{"formula": "HfSc3N4", "sg": "Cmmm", "xc": "AM05", "DOS near E_F (about ±0.2 eV) [states/eV per atom]": 0.145}
{"formula": "Zn4Rh2La", "sg": "I4/mmm", "xc": "HSE06", "DOS near E_F (about ±0.2 eV) [states/eV per atom]": 0.348}
{"formula": "Heusler Fe2MnSi", "case": "-1.5% uniaxial deformation along [001]", "xc": "GGA-PBEsol", "DOS near E_F (about ±0.2 eV) [states/eV per atom]": 0.949, "Fermi velocity averaged over the Fermi surface [10⁵ m/s]": 1.361, "spin polarization near E_F [%]": 97.74, "maximum local spin moment [μ_B]": 2.395, "strain energy [meV/atom]": -0.066, "uniaxial stress (tension positive) [GPa]": -0.757}
{"formula": "MoNiO3", "sg": "R-3", "case": "ε_biax = -2% in the (0001) plane", "xc": "GGA-PBEsol", "DOS near E_F (about ±0.2 eV) [states/eV per atom]": 0.334, "spin polarization near E_F [%]": 38.50, "maximum local spin moment [μ_B]": 1.078, "strain energy [meV/atom]": 7.919, "mean in-plane stress σ_∥ (positive = tensile) [GPa]": -6.677}
{"formula": "La2AsSe", "sg": "R-3m", "xc": "r2SCAN+D3(BJ)-ATM", "DOS near E_F (about ±0.2 eV) [states/eV per atom]": 0.391, "Fermi velocity averaged over the Fermi surface [10⁵ m/s]": 6.414}
{"formula": "GaAg2Rh", "sg": "P4/mmm", "xc": "r²SCAN", "DOS near E_F (about ±0.2 eV) [states/eV per atom]": 0.218, "Fermi velocity averaged over the Fermi surface [10⁵ m/s]": 6.666, "isotropically averaged Drude plasma energy [eV]": 4.488, "Drude ħω_p (ab-plane component) [eV]": 5.057, "intraband plasma energy for polarisation parallel to the c axis [eV]": 3.044, "direction-averaged ρλ [10⁻¹⁶ Ω m²]": 19.85}
{"formula": "VZr2Si2", "sg": "P4/mbm", "case": "constrained to the Nb2VSi2 lattice", "xc": "vdW-DF-cx", "DOS near E_F (about ±0.2 eV) [states/eV per atom]": 0.501}
{"formula": "Re", "sg": "Pm-3n", "xc": "HSE06", "DOS near E_F (about ±0.2 eV) [states/eV per atom]": 0.841}
{"formula": "Ta4W3Nb2", "sg": "P-3m1", "xc": "HSE06", "DOS near E_F (about ±0.2 eV) [states/eV per atom]": 0.766}
{"formula": "Cu3InSb", "sg": "P-6m2", "xc": "r²SCAN", "DOS near E_F (about ±0.2 eV) [states/eV per atom]": 0.368}
{"formula": "SnCaBaSb2", "sg": "Cmc2_1", "case": "constrained to the BaCaZnSb2 lattice", "xc": "GGA-PBEsol", "DOS near E_F (about ±0.2 eV) [states/eV per atom]": 0.291}
{"formula": "Zr2Ir", "sg": "I4/mcm", "xc": "GAM", "DOS near E_F (about ±0.2 eV) [states/eV per atom]": 1.474}
{"formula": "SnPdPtMg", "sg": "F-43m", "case": "constrained to the MgPtPdAl lattice", "xc": "HSE06", "DOS near E_F (about ±0.2 eV) [states/eV per atom]": 0.257, "Fermi velocity averaged over the Fermi surface [10⁵ m/s]": 12.58}
{"formula": "WTi2", "sg": "I4/mmm", "case": "ε_biax = +1.5% in the (001) plane", "xc": "LDA", "DOS near E_F (about ±0.2 eV) [states/eV per atom]": 1.785, "Fermi velocity averaged over the Fermi surface [10⁵ m/s]": 2.504}
{"formula": "Ti4SeS", "sg": "P-6m2", "xc": "r²SCAN", "remark": "doubtful: the average over energy may be far from the value at the Fermi level itself, and can even change the other way", "DOS near E_F (about ±0.2 eV) [states/eV per atom]": 0.633}
{"formula": "BiFr4AsN4", "sg": "Fmm2", "xc": "GGA-PBEsol", "DOS near E_F (about ±0.2 eV) [states/eV per atom]": 0.266}
{"formula": "Ga2SnTe4", "sg": "C2/m", "xc": "AM05", "DOS near E_F (about ±0.2 eV) [states/eV per atom]": 0.312}
{"formula": "V2ZrN", "sg": "Cmmm", "xc": "rMS-RPBEl", "DOS near E_F (about ±0.2 eV) [states/eV per atom]": 0.968, "Fermi velocity averaged over the Fermi surface [10⁵ m/s]": 2.080}
{"formula": "NiGaLa2O6", "sg": "R-3", "xc": "r²SCAN", "DOS near E_F (about ±0.2 eV) [states/eV per atom]": 0.182, "spin polarization near E_F [%]": 100, "maximum local spin moment [μ_B]": 0.997}
{"formula": "Y4Ir3Pd", "sg": "P4/mmm", "xc": "HSE06", "DOS near E_F (about ±0.2 eV) [states/eV per atom]": 0.347, "G_H [GPa]": 48.42, "E_Hill [GPa]": 128.9, "elastic modulus C11 [GPa]": 192.3, "elastic modulus C12 [GPa]": 89.19, "elastic modulus C13 [GPa]": 95.10}
{"formula": "AuGeAs2", "sg": "C2/m", "case": "+1.5% biaxial strain in the (010) plane, other dimensions held", "xc": "MVS", "DOS near E_F (about ±0.2 eV) [states/eV per atom]": 0.306, "Fermi velocity averaged over the Fermi surface [10⁵ m/s]": 9.157}
{"formula": "GaBNSb", "sg": "Pmc21", "xc": "LDA", "DOS near E_F (about ±0.2 eV) [states/eV per atom]": 0.240}
{"formula": "Ga4N3As", "sg": "P3m1", "case": "+1.5% uniaxial deformation along [1-100]", "xc": "GGA-PBEsol", "DOS near E_F (about ±0.2 eV) [states/eV per atom]": 0.129, "strain energy [meV/atom]": 1.297, "uniaxial stress (tension positive) [GPa]": 2.219}
{"formula": "D022 TiAl3", "sg": "I4/mmm", "xc": "r²SCAN", "DOS near E_F (about ±0.2 eV) [states/eV per atom]": 0.406, "Fermi velocity averaged over the Fermi surface [10⁵ m/s]": 5.007, "isotropically averaged Drude plasma energy [eV]": 4.419, "Drude ħω_p (ab-plane component) [eV]": 4.552, "intraband plasma energy for polarisation parallel to the c axis [eV]": 4.139, "direction-averaged ρλ [10⁻¹⁶ Ω m²]": 14.29}
{"formula": "ZrCu2P2", "sg": "P-3m1", "xc": "HSE06", "DOS near E_F (about ±0.2 eV) [states/eV per atom]": 0.085}
{"formula": "RhRuZrSc", "sg": "P4mm", "xc": "HSE12", "remark": "doubtful", "DOS near E_F (about ±0.2 eV) [states/eV per atom]": 0.213, "Fermi velocity averaged over the Fermi surface [10⁵ m/s]": 3.562}
{"formula": "TaNbN2", "sg": "Pmma", "xc": "r²SCAN", "DOS near E_F (about ±0.2 eV) [states/eV per atom]": 0.168}
{"formula": "Ge2N2S", "sg": "I4/mmm", "xc": "GGA-PBEsol", "DOS near E_F (about ±0.2 eV) [states/eV per atom]": 0.391}
{"formula": "A15 AuNb3", "case": "ε_biax = +3% in the (111) plane", "xc": "r²SCAN", "DOS near E_F (about ±0.2 eV) [states/eV per atom]": 1.353, "strain energy [meV/atom]": 18.83, "mean in-plane stress σ_∥ (positive = tensile) [GPa]": 5.817}
{"formula": "ZrScN2", "sg": "P4/mmm", "case": "-0.5% uniaxial deformation along [110]", "xc": "GGA-PBEsol", "DOS near E_F (about ±0.2 eV) [states/eV per atom]": 0.217, "Fermi velocity averaged over the Fermi surface [10⁵ m/s]": 8.864, "strain energy [meV/atom]": 0.446, "uniaxial stress (tension positive) [GPa]": -2.497}
{"formula": "Ag2Hf", "sg": "P6/mmm", "case": "constrained to the HfCu2 lattice", "xc": "HSE06", "DOS near E_F (about ±0.2 eV) [states/eV per atom]": 0.393, "Fermi velocity averaged over the Fermi surface [10⁵ m/s]": 5.966}
{"formula": "MgCaGe3", "sg": "Pmn2_1", "xc": "HSE06", "DOS near E_F (about ±0.2 eV) [states/eV per atom]": 0.094}